Computed values

* monoclinic divanadium pentoxide in #12, on the lattice of Nb2O5: PBEsol mean nearest-neighbour (NN) spacing 1.710 Å, mean bond length between the V site and its 5 nearest neighbours 1.913 Å
* cubic ReGe in #198, on the lattice of ReSi: r2SCAN mean nearest-neighbour (NN) spacing 2.412 Å, mean bond length between the Ge site and its 13 nearest neighbours 2.739 Å
* cubic Au₃VSe₄ in #215, +1.5% biaxial strain in the (110) plane, other dimensions held: HSE06 mean nearest-neighbour (NN) spacing 2.454 Å, shortest center-to-vertex distance in the Se coordination polyhedron 2.383 Å, distance from Se to its farthest first-shell neighbor 2.577 Å
* TiPt2S2Se4 in C2/m, on the lattice of HfPt2S2Se4: r²SCAN+D3(BJ) mean nearest-neighbour (NN) spacing 2.469 Å, mean bond length between the Ti site and its 6 nearest neighbours 2.504 Å
* trigonal Zr₄Si₂CN in #164, on the lattice of Ti4Si2CN: PBEsol mean nearest-neighbour (NN) spacing 2.246 Å, mean bond length between the Zr site and its 3 nearest neighbours 2.133 Å
* In2Ti2O7 in C2/m, -3% biaxial strain in the (001) plane, other dimensions held: HSE06 mean nearest-neighbour (NN) spacing 1.849 Å, shortest center-to-vertex distance in the O coordination polyhedron 1.763 Å, distance from O to its farthest first-shell neighbor 1.850 Å
* orthorhombic ScSeF in #62, on the lattice of YSeF: PBEsol mean nearest-neighbour (NN) spacing 2.401 Å, mean bond length between the Sc site and its 3 nearest neighbours 2.228 Å
* Rb2PtH4 in I4/mmm, on the lattice of K2PtH4: HSE06 mean nearest-neighbour (NN) spacing 1.989 Å, mean bond length between the Rb site and its 8 nearest neighbours 2.849 Å
* Ga2AlP3 in I-4m2, +3% biaxial strain in the (001) plane, other dimensions held: r2SCAN mean nearest-neighbour (NN) spacing 2.409 Å, shortest center-to-vertex distance in the Al coordination polyhedron 2.408 Å, distance from Al to its farthest first-shell neighbor 2.408 Å
* trigonal In₄Al₂PSb₅ in #156, on the lattice of In4Al2PAs5: r2SCAN mean nearest-neighbour (NN) spacing 2.523 Å, mean bond length between the Sb site and its 4 nearest neighbours 2.598 Å
* monoclinic NiCoSi₂ in #4, on the lattice of IrCoSi2: r2SCAN mean nearest-neighbour (NN) spacing 2.367 Å, mean bond length between the Ni site and its 13 nearest neighbours 2.623 Å
* wurtzite CdS in P63mc, +2% uniaxial strain along [11-20], other dimensions held: r2SCAN mean nearest-neighbour (NN) spacing 2.562 Å, shortest center-to-vertex distance in the S coordination polyhedron 2.562 Å, distance from S to its farthest first-shell neighbor 2.568 Å
* rhombohedral In₂Ga₃As₄Sb in #160, on the lattice of In2Ga3P4Sb: r2SCAN mean nearest-neighbour (NN) spacing 2.452 Å, mean bond length between the As site and its 4 nearest neighbours 2.494 Å
* MgZn4SSe4 in R3m, on the lattice of CdZn4SSe4: r2SCAN mean nearest-neighbour (NN) spacing 2.445 Å, mean bond length between the Mg site and its 4 nearest neighbours 2.544 Å
* tetragonal MnCd₃Se₄ in #111, on the lattice of MnHg3Se4: r2SCAN mean nearest-neighbour (NN) spacing 2.601 Å, mean bond length between the Cd site and its 4 nearest neighbours 2.668 Å
* Rb2PdOSe in Imm2, +5.4% shear strain between [010] and [001]: HSE06 mean nearest-neighbour (NN) spacing 2.488 Å, shortest center-to-vertex distance in the Pd coordination polyhedron 2.169 Å, distance from Pd to its farthest first-shell neighbor 2.403 Å
* tetragonal CaPt₃Ga₄ in #123, on the lattice of SrPt3Ga4: PBEsol mean nearest-neighbour (NN) spacing 2.627 Å, mean bond length between the Ca site and its 16 nearest neighbours 3.357 Å
* tetragonal AuCuIn₂Te₄ in #121, on the lattice of AgCuIn2Te4: r2SCAN mean nearest-neighbour (NN) spacing 2.671 Å, mean bond length between the Au site and its 4 nearest neighbours 2.754 Å
* monoclinic Cd₂Sn₂AsSb₃ in #5, +3% uniaxial strain along [100], other dimensions held: r2SCAN mean nearest-neighbour (NN) spacing 2.749 Å, shortest center-to-vertex distance in the Sn coordination polyhedron 2.690 Å, distance from Sn to its farthest first-shell neighbor 2.858 Å
* WMo3S8 in P-6m2, +3.38% shear strain between [1-100] and [0001]: r²SCAN+D3(BJ) mean nearest-neighbour (NN) spacing 2.400 Å, shortest center-to-vertex distance in the S coordination polyhedron 2.398 Å, distance from S to its farthest first-shell neighbor 2.406 Å
* orthorhombic AlB₄N₅ in #44, +2% biaxial strain in the (001) plane, other dimensions held: r2SCAN mean nearest-neighbour (NN) spacing 1.612 Å, shortest center-to-vertex distance in the B coordination polyhedron 1.559 Å, distance from B to its farthest first-shell neighbor 1.651 Å
* hexagonal Sb₂Te, +1.6% uniaxial strain along [1-100], other dimensions held: r²SCAN+D3(BJ) mean nearest-neighbour (NN) spacing 2.986 Å, shortest center-to-vertex distance in the Te coordination polyhedron 3.007 Å, distance from Te to its farthest first-shell neighbor 3.183 Å
* tetragonal Tl₂MnSnSe₄ in #121, on the lattice of Tl2MnSnTe4: r2SCAN mean nearest-neighbour (NN) spacing 2.833 Å, mean bond length between the Se site and its 2 nearest neighbours 2.615 Å
* cubic VRhGe in #216, on the lattice of VCoGe: r2SCAN mean nearest-neighbour (NN) spacing 2.368 Å, mean bond length between the Rh site and its 8 nearest neighbours 2.368 Å